Crystal	Symmetry	Theory	Result
hexagonal Al3Be2Hf3Ni	No. 189	DFT-r2SCAN	PDOS(EF) of hafnium 5d orbitals per eV per atom of Hf 0.51; PDOS(EF) of nickel 3d orbitals per eV per atom of Ni 0.25; PDOS(EF) of aluminum 3p orbitals per eV per atom of Al 0.16
hexagonal Fe3Nb2Pt	No. 194	DFT-r2SCAN	PDOS(EF) of niobium 4d orbitals per eV per atom of Nb 1.57; PDOS(EF) of iron 3d orbitals per eV per atom of Fe 0.79; PDOS(EF) of platinum 5d orbitals per eV per atom of Pt 0.51
monoclinic CaPd2Sn3	No. 12	DFT-r2SCAN	PDOS(EF) of calcium 3d orbitals per eV per atom of Ca 0.25; PDOS(EF) of palladium 4d orbitals per eV per atom of Pd 0.17; PDOS(EF) of tin 5s orbitals per eV per atom of Sn 0.073; PDOS(EF) of tin 5p orbitals per eV per atom of Sn 0.31
orthorhombic AuBa4Zn2	No. 63	DFT-r2SCAN	PDOS(EF) of barium 5d orbitals per eV per atom of Ba 1.07; PDOS(EF) of gold 5d orbitals per eV per atom of Au 0.038; PDOS(EF) of zinc 3d orbitals per eV per atom of Zn 0.007
orthorhombic Rh3V2	No. 71	DFT-r2SCAN	PDOS(EF) of vanadium 3d orbitals per eV per atom of V 1.35; PDOS(EF) of rhodium 4d orbitals per eV per atom of Rh 0.51
monoclinic CaMg9Zn3	No. 12	DFT-r2SCAN	PDOS(EF) of calcium 3d orbitals per eV per atom of Ca 0.80; PDOS(EF) of zinc 3d orbitals per eV per atom of Zn 0.005
ErPd2Si	Pnma	DFT-r2SCAN	PDOS(EF) of erbium 5d orbitals per eV per atom of Er 0.42; PDOS(EF) of palladium 4d orbitals per eV per atom of Pd 0.14; PDOS(EF) of silicon 3p orbitals per eV per atom of Si 0.32
Hf2RhZn	P4/mmm	DFT-r2SCAN	PDOS(EF) of hafnium 5d orbitals per eV per atom of Hf 0.64; PDOS(EF) of rhodium 4d orbitals per eV per atom of Rh 0.48; PDOS(EF) of zinc 3d orbitals per eV per atom of Zn 0.011
monoclinic Cu2La2Ru	No. 12	DFT-r2SCAN	PDOS(EF) of lanthanum 5d orbitals per eV per atom of La 0.91; PDOS(EF) of lanthanum 4f orbitals per eV per atom of La 0.077; PDOS(EF) of ruthenium 4d orbitals per eV per atom of Ru 0.55; PDOS(EF) of copper 3d orbitals per eV per atom of Cu 0.11
tetragonal Ag2Ba4O	No. 139	DFT-r2SCAN	PDOS(EF) of barium 5d orbitals per eV per atom of Ba 0.98; PDOS(EF) of silver 4d orbitals per eV per atom of Ag 0.029; PDOS(EF) of oxygen 2p orbitals per eV per atom of O 0.025
tetragonal Ga3Mg2	No. 127	DFT-r2SCAN	PDOS(EF) of gallium 4s orbitals per eV per atom of Ga 0.080; PDOS(EF) of gallium 4p orbitals per eV per atom of Ga 0.38
SrIr2Al5	Immm	DFT-r2SCAN	PDOS(EF) of strontium 4d orbitals per eV per atom of Sr 0.36; PDOS(EF) of iridium 5d orbitals per eV per atom of Ir 0.41; PDOS(EF) of aluminum 3p orbitals per eV per atom of Al 0.34
tetragonal GaPt4Sn	No. 123	DFT-r2SCAN	PDOS(EF) of platinum 5d orbitals per eV per atom of Pt 0.24; PDOS(EF) of gallium 4s orbitals per eV per atom of Ga 0.072; PDOS(EF) of gallium 4p orbitals per eV per atom of Ga 0.24; PDOS(EF) of tin 5s orbitals per eV per atom of Sn 0.089; PDOS(EF) of tin 5p orbitals per eV per atom of Sn 0.29
tetragonal Cu4Ga3La2Pt	No. 115	DFT-r2SCAN	PDOS(EF) of lanthanum 5d orbitals per eV per atom of La 0.80; PDOS(EF) of lanthanum 4f orbitals per eV per atom of La 0.097; PDOS(EF) of platinum 5d orbitals per eV per atom of Pt 0.31; PDOS(EF) of copper 3d orbitals per eV per atom of Cu 0.14; PDOS(EF) of gallium 4s orbitals per eV per atom of Ga 0.058; PDOS(EF) of gallium 4p orbitals per eV per atom of Ga 0.68
tetragonal ordered SrPd2Sb1.5P0.5	No. 115	DFT-r2SCAN	PDOS(EF) of strontium 4d orbitals per eV per atom of Sr 0.35; PDOS(EF) of palladium 4d orbitals per eV per atom of Pd 0.31; PDOS(EF) of antimony 5s orbitals per eV per atom of Sb 0.040; PDOS(EF) of antimony 5p orbitals per eV per atom of Sb 0.54; PDOS(EF) of phosphorus 3p orbitals per eV per atom of P 0.43
orthorhombic Ca2Ge5Pt3	No. 72	DFT-r2SCAN	PDOS(EF) of calcium 3d orbitals per eV per atom of Ca 0.22; PDOS(EF) of platinum 5d orbitals per eV per atom of Pt 0.20; PDOS(EF) of germanium 4s orbitals per eV per atom of Ge 0.056; PDOS(EF) of germanium 4p orbitals per eV per atom of Ge 0.30